transition-state theory on HSE06-D3(BJ)//r²SCAN+rVV10 (no better than guessing on published processes) run on bare Si(100), with buckled dimers (p(2×2)) versus amorphous Si2N2O with 1.7 NH2, 3.4 OH and 3.4 NH per nm², initial uptake of PCl3 with no inhibitor, precursor at 10 Pa (remark: r2SCAN+rVV10 missed its lab check on sticking probabilities; first steps on ideal surfaces, not a film's selectivity; one patch of a glass that a learned potential made; the slab has a lower form; this approach missed its lab check on selectivity; uptake on Si2N2O may be too high; uptake on bare Si may be too high) finished: log10 R_uptake(bare Si) − log10 R_uptake(Si2N2O) at 400 °C = 8.8, log10 R_uptake(bare Si) − log10 R_uptake(Si2N2O) at 500 °C = 8.2, log10 R_uptake(bare Si) − log10 R_uptake(Si2N2O) at 600 °C = 7.8